Simulation summary

compound, symmetry, case, theory, median free path (heat carriers) [nm], median speed (heat carriers) [km/s], median lifetime (heat carriers) [ps]
Na2PtC2, "P-3m1, No. 164", temperature: 600 K, r2SCAN, 17, 5.7, 2.4
SrCa3Te4, Cmmm, at 300 K, r2SCAN+rVV10, 50, 2.0, 23